Computed values

According to PET-OMAD-S (machine-learned potential), MgAgP in P4/nmm has a stiffness matrix element C44 of 32.55 GPa, a ν (Hill average) of 0.323, a longitudinal sound velocity vl (polycrystalline) of 5.016 km/s, a transverse elastic wave velocity in the polycrystal of 2.563 km/s and a Debye temperature derived from elastic moduli of 330.7 K.